Simulation summary

orthorhombic CuInZrSeS2 in Cmcm; DFT-r2SCAN; V/N 22.3 Å3/atom
orthorhombic Ca6AuBi5 in Cmmm; r2SCAN+rVV10; per-atom electron population of the occupied Au(5d) states 9.9; centre of gravity of the occupied Au 5d states with respect to the Fermi energy -4.16 eV; per-atom electron population of the occupied Bi(6s) states 1.9; centre of gravity of the occupied Bi 6s states with respect to the Fermi energy -10.80 eV; per-atom electron population of the occupied Bi(6p) states 4.4; centre of gravity of the occupied Bi 6p states with respect to the Fermi energy -2.27 eV
monoclinic KBi in P2_1/c; r2SCAN+rVV10; energy offset between the first and second valence bands 0.00 eV
HfTiC in P3m1; DFT-r2SCAN; ρλ along the worst axis 27.2 ×10⁻¹⁶ Ω m²
orthorhombic IrPd5Al6 in Immm; DFT-r2SCAN (remark: metallic, and in good metals electrons carry most of the heat); K/G 3.58; longitudinal elastic wave velocity (vl) 5.34 km/s; transverse sound velocity 2.41 km/s; mean acoustic wave velocity 2.71 km/s; Debye temp. 335 K; minimum lattice thermal conductivity 0.97 W/(m K)
BaSrNi in C2/m; r2SCAN+rVV10; mean Bader charge on barium atoms 0.67 e; mean Bader charge on strontium atoms 0.61 e; mean Bader charge on nickel atoms -1.25 e
monoclinic MgP4 in P2_1/c; DFT-r2SCAN; principal EFG component Vzz at the Mg site 1.92 ×10²¹ V/m²; magnesium electric field gradient (EFG) asymmetry parameter 0.26; magnitude of the Mg quadrupole coupling constant 9.26 MHz; position of the highest-frequency peak in the magnesium NQR spectrum 2.74 MHz
monoclinic La6CN2 in C2/m; r2SCAN+rVV10 (remark: metallic, and in good metals electrons carry most of the heat); K/G 3.23; longitudinal elastic wave velocity (vl) 3.17 km/s; transverse sound velocity 1.49 km/s; mean acoustic wave velocity 1.67 km/s; Debye temp. 167 K; minimum lattice thermal conductivity 0.39 W/(m K)